Computed values

compound, space group, system, method, N(E) within ~0.2 eV of E_F [states/eV per atom]
Al3AsN2, P3m1, -, GGA-PBEsol, 0.192
Ag, R-3m, "(0001) surface, 21.0 Å film", PBE+D3, 0.299